Relaxed structures from a DFT study of SiFN(CH3)2 adsorbed on Mo/Si-terminated tetragonal MoSi2(110)

They can include metastable forms and reference structures, such as a clean host or a free molecule. Learned potentials proposed many of the starting structures, and made any amorphous part.

A slab (C2FH6Mo28NSi57), relaxed in rev-vdW-DF2 with the first 42 atoms held:
95
Lattice="12.0174 0 0 -6.0044 10.4182 0 0 0 25" pbc="T T F"
Si 10.746 0.245 6
Mo 8.155 0.744 6
Si 5.564 1.243 6
Si 3.021 1.733 6
Mo 0.43 2.232 6
Si 9.857 2.732 6
Si 7.314 3.222 6
Mo 4.723 3.721 6
Si 2.132 4.22 6
Si -0.411 4.71 6
Mo -3.002 5.209 6
Si 6.424 5.708 6
Si 3.881 6.198 6
Mo 1.29 6.697 6
Si -1.301 7.197 6
Si -3.844 7.686 6
Mo 5.583 8.186 6
Si 2.992 8.685 6
Si 0.449 9.175 6
Mo -2.142 9.674 6
Si -4.733 10.173 6
Mo 0 0 8.274
Si 9.426 0.499 8.274
Si 6.884 0.989 8.274
Mo 4.293 1.488 8.274
Si 1.702 1.988 8.274
Si -0.841 2.477 8.274
Mo 8.585 2.977 8.274
Si 5.994 3.476 8.274
Si 3.451 3.966 8.274
Mo 0.86 4.465 8.274
Si -1.731 4.964 8.274
Si 7.744 5.454 8.274
Mo 5.153 5.953 8.274
Si 2.562 6.452 8.274
Si 0.019 6.942 8.274
Mo -2.572 7.441 8.274
Si 6.854 7.941 8.274
Si 4.312 8.431 8.274
Mo 1.721 8.93 8.274
Si -0.871 9.429 8.274
Si -3.413 9.919 8.274
Mo 8.152 0.731 10.537
Mo 0.43 2.234 10.514
Mo 4.723 3.721 10.512
Mo -3.002 5.208 10.515
Mo 1.292 6.711 10.538
Mo 5.589 8.184 10.514
Mo -2.148 9.675 10.513
Si 10.748 0.245 10.573
Si 5.563 1.244 10.573
Si 3.02 1.735 10.566
Si 9.857 2.731 10.57
Si 7.314 3.22 10.569
Si 2.133 4.22 10.568
Si -0.411 4.711 10.569
Si 6.427 5.706 10.569
Si 3.886 6.198 10.567
Si -1.302 7.197 10.573
Si -3.844 7.685 10.569
Si 3.007 8.682 10.559
Si 0.434 9.178 10.552
Si -4.733 10.175 10.569
Mo -0.001 0.001 12.723
Mo 4.286 1.492 12.72
Mo 8.585 2.973 12.722
Mo 0.863 4.47 12.721
Mo 5.157 5.951 12.722
Mo -2.57 7.442 12.722
Si 9.409 0.512 12.848
Si 6.909 0.992 12.845
Si 1.676 1.988 12.821
Si -0.81 2.479 12.826
Si 5.968 3.474 12.821
Si 3.478 3.961 12.821
Si -1.762 4.963 12.827
Si 7.772 5.453 12.825
Si 2.555 6.434 12.821
Si 6.832 7.945 12.826
Si 4.343 8.426 12.83
Mo 1.723 8.926 12.763
Si -0.9 9.432 12.819
Si -3.39 9.914 12.829
Si 0.033 6.922 12.85
Si 1.768 8.585 15.149
H 5.871 0.197 15.374
F 2.753 7.504 15.876
C -0.053 10.259 16.41
N 0.915 9.176 16.51
H -1.053 9.925 16.737
H 6.256 0.694 17.043
H 1.795 7.87 17.918
C 1.065 8.684 17.877
H 0.097 8.315 18.256
H 1.401 9.497 18.543

A slab (C2FH6Mo28NSi57), relaxed in rev-vdW-DF2 with the first 42 atoms held:
95
Lattice="12.0174 0 0 -6.0044 10.4182 0 0 0 25" pbc="T T F"
Si 10.746 0.245 6
Mo 8.155 0.744 6
Si 5.564 1.243 6
Si 3.021 1.733 6
Mo 0.43 2.232 6
Si 9.857 2.732 6
Si 7.314 3.222 6
Mo 4.723 3.721 6
Si 2.132 4.22 6
Si -0.411 4.71 6
Mo -3.002 5.209 6
Si 6.424 5.708 6
Si 3.881 6.198 6
Mo 1.29 6.697 6
Si -1.301 7.197 6
Si -3.844 7.686 6
Mo 5.583 8.186 6
Si 2.992 8.685 6
Si 0.449 9.175 6
Mo -2.142 9.674 6
Si -4.733 10.173 6
Mo 0 0 8.274
Si 9.426 0.499 8.274
Si 6.884 0.989 8.274
Mo 4.293 1.488 8.274
Si 1.702 1.988 8.274
Si -0.841 2.477 8.274
Mo 8.585 2.977 8.274
Si 5.994 3.476 8.274
Si 3.451 3.966 8.274
Mo 0.86 4.465 8.274
Si -1.731 4.964 8.274
Si 7.744 5.454 8.274
Mo 5.153 5.953 8.274
Si 2.562 6.452 8.274
Si 0.019 6.942 8.274
Mo -2.572 7.441 8.274
Si 6.854 7.941 8.274
Si 4.312 8.431 8.274
Mo 1.721 8.93 8.274
Si -0.871 9.429 8.274
Si -3.413 9.919 8.274
Mo 8.155 0.743 10.516
Mo 0.435 2.227 10.506
Mo 4.721 3.718 10.507
Mo 1.287 6.696 10.507
Mo 5.581 8.189 10.508
Mo -2.139 9.689 10.497
Si 10.742 0.244 10.566
Si 5.571 1.242 10.566
Si 3.021 1.732 10.562
Si 9.857 2.72 10.593
Si 7.31 3.212 10.594
Si 2.145 4.215 10.553
Si -0.4 4.704 10.554
Mo 9.012 5.194 10.62
Si 6.412 5.71 10.555
Si 3.868 6.202 10.553
Si -1.301 7.205 10.589
Si -3.84 7.697 10.587
Si 2.992 8.681 10.558
Si 0.442 9.172 10.555
Si -4.73 10.17 10.559
Mo 0.002 -0.001 12.714
Mo 4.289 1.482 12.712
Mo 0.899 4.446 12.696
Mo 5.115 5.969 12.698
Mo -2.561 7.497 12.746
Mo 1.715 8.921 12.701
Si 9.397 0.477 12.817
Si 6.908 0.964 12.82
Si 1.688 1.979 12.812
Si -0.787 2.464 12.797
Mo 8.574 2.911 12.818
Si 5.936 3.48 12.805
Si 3.479 3.966 12.824
Si 2.533 6.447 12.814
Si 0.063 6.942 12.839
Si 6.814 7.959 12.832
Si 4.321 8.438 12.804
Si -0.887 9.434 12.792
Si -3.396 9.918 12.793
Si -1.577 4.972 12.883
Si 7.606 5.517 12.882
Si 8.99 5.072 14.651
N 8.662 3.354 15.137
H -1.287 2.914 15.4
H 6.581 3.712 15.409
H 9.613 1.609 15.89
H 7.135 2.084 15.893
C 9.763 2.701 15.88
C 7.401 3.154 15.885
F -2.881 5.85 16.08
H 9.797 3.071 16.92
H 7.511 3.508 16.925

A slab (C2FH6Mo28NSi57), relaxed in rev-vdW-DF2 with the first 42 atoms held:
95
Lattice="12.0174 0 0 -6.0044 10.4182 0 0 0 25" pbc="T T F"
Si 10.746 0.245 6
Mo 8.155 0.744 6
Si 5.564 1.243 6
Si 3.021 1.733 6
Mo 0.43 2.232 6
Si 9.857 2.732 6
Si 7.314 3.222 6
Mo 4.723 3.721 6
Si 2.132 4.22 6
Si -0.411 4.71 6
Mo -3.002 5.209 6
Si 6.424 5.708 6
Si 3.881 6.198 6
Mo 1.29 6.697 6
Si -1.301 7.197 6
Si -3.844 7.686 6
Mo 5.583 8.186 6
Si 2.992 8.685 6
Si 0.449 9.175 6
Mo -2.142 9.674 6
Si -4.733 10.173 6
Mo 0 0 8.274
Si 9.426 0.499 8.274
Si 6.884 0.989 8.274
Mo 4.293 1.488 8.274
Si 1.702 1.988 8.274
Si -0.841 2.477 8.274
Mo 8.585 2.977 8.274
Si 5.994 3.476 8.274
Si 3.451 3.966 8.274
Mo 0.86 4.465 8.274
Si -1.731 4.964 8.274
Si 7.744 5.454 8.274
Mo 5.153 5.953 8.274
Si 2.562 6.452 8.274
Si 0.019 6.942 8.274
Mo -2.572 7.441 8.274
Si 6.854 7.941 8.274
Si 4.312 8.431 8.274
Mo 1.721 8.93 8.274
Si -0.871 9.429 8.274
Si -3.413 9.919 8.274
Mo 8.155 0.743 10.515
Mo 0.432 2.246 10.539
Mo 4.729 3.719 10.513
Mo 9.009 5.21 10.513
Mo 1.287 6.684 10.538
Mo 5.583 8.187 10.514
Mo -2.141 9.674 10.512
Si 10.746 0.246 10.569
Si 5.567 1.24 10.569
Si 3.026 1.733 10.567
Si 9.855 2.731 10.573
Si 7.313 3.22 10.568
Si 2.147 4.217 10.56
Si -0.426 4.713 10.552
Si 6.424 5.71 10.57
Si 3.884 6.199 10.573
Si -1.302 7.197 10.574
Si -3.845 7.688 10.566
Si 2.992 8.684 10.57
Si 0.449 9.173 10.569
Si -4.732 10.173 10.568
Mo 0.003 0.005 12.721
Mo 4.297 1.486 12.722
Mo 8.586 2.976 12.722
Mo 5.152 5.954 12.723
Mo -2.578 7.444 12.72
Mo 1.72 8.926 12.722
Si 9.395 0.498 12.827
Si 6.912 0.988 12.825
Si 1.695 1.968 12.821
Si 5.971 3.481 12.826
Si 3.484 3.961 12.828
Mo 0.863 4.46 12.763
Si -1.76 4.967 12.814
Si 7.768 5.448 12.829
Si 2.544 6.465 12.848
Si 0.044 6.945 12.849
Si 6.829 7.942 12.821
Si 4.343 8.431 12.826
Si -0.897 9.427 12.82
Si -3.387 9.913 12.821
Si -0.829 2.457 12.851
Si 0.913 4.1 15.146
H -1.107 6.009 15.381
F 1.967 3.083 15.869
C -1.041 5.615 16.404
N 0.002 4.604 16.503
H -2.027 5.194 16.673
H -0.828 6.459 17.084
H 0.946 3.332 17.901
C 0.16 4.093 17.861
H -0.787 3.646 18.212
H 0.423 4.912 18.552

A slab (C2FH6Mo28NSi57), relaxed in rev-vdW-DF2 with the first 42 atoms held:
95
Lattice="12.0174 0 0 -6.0044 10.4182 0 0 0 25" pbc="T T F"
Si 10.746 0.245 6
Mo 8.155 0.744 6
Si 5.564 1.243 6
Si 3.021 1.733 6
Mo 0.43 2.232 6
Si 9.857 2.732 6
Si 7.314 3.222 6
Mo 4.723 3.721 6
Si 2.132 4.22 6
Si -0.411 4.71 6
Mo -3.002 5.209 6
Si 6.424 5.708 6
Si 3.881 6.198 6
Mo 1.29 6.697 6
Si -1.301 7.197 6
Si -3.844 7.686 6
Mo 5.583 8.186 6
Si 2.992 8.685 6
Si 0.449 9.175 6
Mo -2.142 9.674 6
Si -4.733 10.173 6
Mo 0 0 8.274
Si 9.426 0.499 8.274
Si 6.884 0.989 8.274
Mo 4.293 1.488 8.274
Si 1.702 1.988 8.274
Si -0.841 2.477 8.274
Mo 8.585 2.977 8.274
Si 5.994 3.476 8.274
Si 3.451 3.966 8.274
Mo 0.86 4.465 8.274
Si -1.731 4.964 8.274
Si 7.744 5.454 8.274
Mo 5.153 5.953 8.274
Si 2.562 6.452 8.274
Si 0.019 6.942 8.274
Mo -2.572 7.441 8.274
Si 6.854 7.941 8.274
Si 4.312 8.431 8.274
Mo 1.721 8.93 8.274
Si -0.871 9.429 8.274
Si -3.413 9.919 8.274
Mo 8.161 0.743 10.513
Mo 0.423 2.234 10.513
Mo 4.72 3.707 10.539
Mo -3.003 5.21 10.515
Mo 1.29 6.697 10.512
Mo 5.583 8.184 10.514
Mo -2.139 9.687 10.538
Si 10.746 0.243 10.569
Si 5.579 1.24 10.552
Si 3.006 1.736 10.56
Si 9.857 2.733 10.568
Si 7.315 3.222 10.573
Si 2.127 4.22 10.568
Si -0.414 4.713 10.569
Si 6.424 5.707 10.569
Si 3.88 6.198 10.568
Si -1.301 7.198 10.569
Si -3.844 7.687 10.57
Si 2.993 8.683 10.566
Si 0.45 9.174 10.574
Si -4.735 10.173 10.573
Mo 8.584 2.977 12.722
Mo 0.855 4.467 12.722
Mo 5.15 5.948 12.722
Mo -2.572 7.445 12.722
Mo 1.727 8.927 12.72
Mo -6.004 10.417 12.723
Si 9.402 0.505 12.829
Si 6.912 0.987 12.814
Mo 4.29 1.492 12.763
Si 1.668 1.992 12.827
Si -0.819 2.472 12.826
Si 3.459 3.984 12.825
Si -1.759 4.965 12.824
Si 7.775 5.455 12.827
Si 2.535 6.458 12.82
Si 0.045 6.944 12.82
Si 6.823 7.939 12.826
Si 4.337 8.429 12.821
Si -0.895 9.425 12.849
Si -3.397 9.906 12.848
Si 5.982 3.496 12.851
Si 4.211 1.816 15.15
H 0.283 10.385 15.376
F 3.126 2.798 15.876
C 6.186 0.328 16.409
N 5.109 1.303 16.513
H 7.151 0.77 16.713
H -0.02 9.875 17.058
C 4.907 1.771 17.881
H 4.095 2.503 17.925
H 5.83 2.238 18.265
H 4.657 0.923 18.543

A slab (C2FH6Mo28NSi57), relaxed in rev-vdW-DF2 with the first 42 atoms held:
95
Lattice="12.0174 0 0 -6.0044 10.4182 0 0 0 25" pbc="T T F"
Si 10.746 0.245 6
Mo 8.155 0.744 6
Si 5.564 1.243 6
Si 3.021 1.733 6
Mo 0.43 2.232 6
Si 9.857 2.732 6
Si 7.314 3.222 6
Mo 4.723 3.721 6
Si 2.132 4.22 6
Si -0.411 4.71 6
Mo -3.002 5.209 6
Si 6.424 5.708 6
Si 3.881 6.198 6
Mo 1.29 6.697 6
Si -1.301 7.197 6
Si -3.844 7.686 6
Mo 5.583 8.186 6
Si 2.992 8.685 6
Si 0.449 9.175 6
Mo -2.142 9.674 6
Si -4.733 10.173 6
Mo 0 0 8.274
Si 9.426 0.499 8.274
Si 6.884 0.989 8.274
Mo 4.293 1.488 8.274
Si 1.702 1.988 8.274
Si -0.841 2.477 8.274
Mo 8.585 2.977 8.274
Si 5.994 3.476 8.274
Si 3.451 3.966 8.274
Mo 0.86 4.465 8.274
Si -1.731 4.964 8.274
Si 7.744 5.454 8.274
Mo 5.153 5.953 8.274
Si 2.562 6.452 8.274
Si 0.019 6.942 8.274
Mo -2.572 7.441 8.274
Si 6.854 7.941 8.274
Si 4.312 8.431 8.274
Mo 1.721 8.93 8.274
Si -0.871 9.429 8.274
Si -3.413 9.919 8.274
Mo 8.155 0.746 10.514
Mo 0.431 2.233 10.512
Mo 4.723 3.72 10.515
Mo -3 5.222 10.54
Mo 1.297 6.696 10.514
Mo 5.577 8.187 10.512
Mo -2.145 9.661 10.538
Si 10.745 0.247 10.566
Si 5.564 1.243 10.57
Si 3.021 1.732 10.569
Si 9.857 2.732 10.568
Si 7.313 3.223 10.569
Si 2.135 4.217 10.569
Si -0.405 4.71 10.566
Si 6.422 5.708 10.573
Si 3.881 6.197 10.568
Si -1.286 7.194 10.56
Si -3.858 7.689 10.552
Si 2.992 8.687 10.57
Si 0.451 9.175 10.574
Si -4.734 10.174 10.575
Mo 12.011 0.003 12.72
Mo 4.292 1.485 12.722
Mo 8.588 2.982 12.721
Mo 0.865 4.463 12.721
Mo 5.154 5.954 12.721
Mo 1.721 8.932 12.723
Si 9.401 0.501 12.82
Si 6.915 0.99 12.826
Si 1.675 1.986 12.82
Si -0.814 2.472 12.821
Si 5.963 3.474 12.827
Si 3.48 3.965 12.825
Si -1.735 4.942 12.816
Si 2.539 6.457 12.826
Si 0.052 6.938 12.83
Mo -2.57 7.436 12.763
Si 6.825 7.944 12.811
Si 4.336 8.425 12.829
Si -0.89 9.44 12.849
Si 7.754 5.431 12.852
Si -3.388 9.92 12.854
Si -2.561 6.999 15.134
H -4.597 8.887 15.399
F -1.499 5.987 15.853
C -4.595 8.408 16.388
N -3.544 7.405 16.474
H 6.427 7.958 16.553
H -4.441 9.194 17.148
H -2.66 6.045 17.828
C -3.452 6.8 17.8
H 7.606 6.321 18.065
H -3.237 7.57 18.561
